{"compound": "SnCoNiF₆", "space_group": "P312", "method": "r2SCAN+U", "largest sphere-integrated spin magnetisation [μ_B]": 2.65}
{"compound": "ScCsH₂As₂O₈", "space_group": "P2₁/c", "method": "r²SCAN", "effective hole mass along a direction tilted 2° from the normal to the b–c plane [m_0]": 2.4, "mh at 2° to [001] [m_0]": 11, "effective mass of holes in the b direction [m_0]": 16}
{"compound": "NiBiB₃O₇", "space_group": "Aem2", "method": "r2SCAN+U", "elastic tensor component C11 [GPa]": 319, "elastic tensor component C12 [GPa]": 74.4, "elastic tensor component C13 [GPa]": 61.4, "elastic tensor component C22 [GPa]": 382, "elastic tensor component C23 [GPa]": 95.7, "elastic tensor component C33 [GPa]": 301}
{"compound": "Cs4Mg3CdF12", "space_group": "R-3m", "method": "r²SCAN", "pressure derivative of the band gap [meV/GPa]": 135, "calculated band-gap deformation potential dE_g/d ln V [eV]": -7.14, "calculated hydrostatic deformation potential of the lowest direct gap (dE/d ln V) [eV]": -8.08, "bulk modulus −V(∂P/∂V) [GPa]": 52.9}
{"compound": "OsPbTl₂O₆", "space_group": "R3̄", "method": "r²SCAN", "in-plane (ab) electron effective mass [m_0]": 1.3, "effective mass of electrons along the crystallographic c axis [m_0]": 0.79}
{"compound": "InPt₂EuSi", "space_group": "P4/nmm", "method": "r²SCAN", "N(EF) including spin-orbit coupling [per eV per atom]": 0.88}
{"compound": "iron(III) tantalate", "space_group": "Pnc2", "method": "r2SCAN+U", "distance to the convex hull [meV/atom]": 13, "ρ [g/cm3]": 7.61, "E_form (SOC) [eV/atom]": -2.576}
{"compound": "C₂₁H₁₅NS₂", "space_group": "P1̄", "method": "r2SCAN + spin-orbit coupling", "spin-splitting energy ΔE (VB) [meV]": 0.00, "valence-band spin-splitting constant [eV Å]": 0.00, "energy separation of the spin-split conduction bands [meV]": 0.00, "conduction-band spin-splitting coefficient α [eV Å]": 0.00}
{"compound": "2H-vanadium diselenide", "method": "r2SCAN+rVV10", "E_f [eV/atom]": -0.85}
{"compound": "CuNi₃Mg₄", "space_group": "P4/mmm", "method": "r²SCAN", "free-carrier plasma energy without interband screening [eV]": 6.00, "minimum Drude plasma frequency over polarization directions [eV]": 5.64, "lowest plasmon frequency [eV]": 14.08, "plasmonic figure of merit −ε′/ε″ at 633 nm": 0.46, "solar absorptance of an opaque sample [%]": 31, "daylight transmission at 10 nm thickness [%]": 31}
{"compound": "Zn₇Ni₂Ca₃", "space_group": "R3̄m", "method": "r²SCAN", "width of the hyperbolic frequency range [eV]": 0.00, "mean interband ε″ (800–2500 nm)": 48}
{"compound": "SmTlSiSe₄", "space_group": "P2₁/m", "method": "r2SCAN+rVV10 shifted to the HSE06 gap", "index of refraction at 36° to the a-axis for a wavelength of 589 nm": 2.76, "refractive index for 589 nm light polarised parallel to the b-axis": 2.79, "refractive index n for 589 nm light polarised at 18° to the c axis": 2.85}
{"compound": "Ga₃Zn", "space_group": "P4/mmm", "method": "r²SCAN", "smallest gallium–gallium separation d_min [Å]": 2.61, "smallest zinc–zinc separation d_min [Å]": 2.61}
{"compound": "C₁₄H₁₈Fe", "space_group": "P1̄", "method": "r2SCAN+rVV10", "energy separation to the next valence band of the same spin [eV]": 0.24, "energy separation between the spin-up and spin-down valence-band maxima [eV]": 0.08}
{"compound": "IrCuS₂", "space_group": "R3̄m", "method": "r²SCAN", "E_f [eV/atom]": -0.38}
{"compound": "InGaBr4", "space_group": "P2/c", "method": "r2SCAN+rVV10", "average partial charge on indium by Bader partitioning [e]": 0.77, "average partial charge on gallium by Bader partitioning [e]": 1.41, "average partial charge on bromine by Bader partitioning [e]": -0.54}
{"compound": "Al₂IrSc₈", "space_group": "Immm", "system": "193Ir Mössbauer resonance", "method": "r²SCAN", "isomer shift at Ir nuclei with respect to a metallic Ir absorber [mm/s]": 2.39}
{"compound": "InCo₂CrC", "space_group": "P4/mmm", "method": "r²SCAN", "Cr 3d projected DOS at the Fermi level (states/eV per Cr atom)": 0.94, "Co 3d projected DOS at the Fermi level (states/eV per Co atom)": 0.77, "In 5s projected DOS at the Fermi level (states/eV per In atom)": 0.025, "In 5p projected DOS at the Fermi level (states/eV per In atom)": 0.19, "C 2p projected DOS at the Fermi level (states/eV per C atom)": 0.16}
{"compound": "LiCuSnS3", "space_group": "P21/m", "method": "r²SCAN", "effective mass of holes in the b direction [m_0]": 0.52, "effective hole mass along the crystallographic c axis [m_0]": 18}
{"compound": "Ti₂Rb₂Se₅", "space_group": "C2/c", "method": "r2SCAN+rVV10", "distance to the convex hull [meV/atom]": 31, "cohesion energy [eV/atom]": 4.16, "ρ [g/cm3]": 4.30}
{"compound": "potassium hexafluoroarsenate", "space_group": "R3̄m", "method": "HSE06", "calculated direct gap Eg^dir [eV]": 7.96, "calculated energy gap including spin-orbit interaction [eV]": 7.96}
{"compound": "TmRbBr₄", "space_group": "C2/c", "method": "r2SCAN+rVV10", "E_f [eV/atom]": -2.06}
{"compound": "CrHfGe", "space_group": "P6̄2m", "method": "r²SCAN", "Hf-projected spin moment magnitude from a calculation with spin-orbit coupling [μ_B]": 0.25, "Cr-projected spin moment magnitude from a calculation with spin-orbit coupling [μ_B]": 2.44, "total spin magnetic moment with spin-orbit coupling [μB per formula unit]": 2.12}
{"compound": "Co₂Sc₅Sb", "space_group": "I4/mcm", "method": "r²SCAN", "number of 5p electrons per antimony atom in filled states": 4.1, "occupied Sb 5p band center relative to the Fermi level [eV]": -3.41}